{"compound": "ZrSiC2", "space_group": "Pmn21", "method": "DFT-HSE06", "remark": "doubtful: it includes the strain energy of another functional's geometry", "formation energy [eV per atom]": -0.23}
{"compound": "ScNbC2", "space_group": "R-3m", "method": "DFT-PBEsol", "density of states within about 0.2 eV of the Fermi level [states/eV per atom]": 0.161, "mean Fermi velocity [10⁵ m/s]": 5.358, "shear modulus (Hill average) [GPa]": 172.8, "Young's modulus (Hill average) [GPa]": 417.9, "elastic constant C11 [GPa]": 476.1, "elastic constant C12 [GPa]": 119.1}
{"compound": "NaRhSe2", "space_group": "P-3m1", "method": "DFT (LDA)", "remark": "doubtful: it includes the strain energy of another functional's geometry", "formation energy [eV per atom]": -0.71}
{"compound": "Hf2Ta3Pt", "space_group": "R-3m", "system": "on the lattice of Hf2V3Pt", "method": "DFT-r2SCAN", "remark": "without LO-TO splitting", "highest zone-center phonon [cm⁻¹]": 325}
{"compound": "RbLiGeF6", "space_group": "P312", "method": "B3LYP+SOC", "calculated smallest direct gap [eV]": 8.886}
{"compound": "HfAuNiZn", "space_group": "F-43m", "method": "PET-OMat-S (machine-learned potential)", "volume [Å³ per atom]": 16.0}
{"compound": "AgCuAlGaTe4", "space_group": "I-4", "method": "DFT-PBEsol", "bulk modulus [GPa]": 53}
{"compound": "Mo6AlGe", "space_group": "Pm-3", "method": "mBEEF", "remark": "doubtful", "energy of mixing from Mo3Ge and Mo3Al in the Pm-3n structure [meV/atom]": -13.13}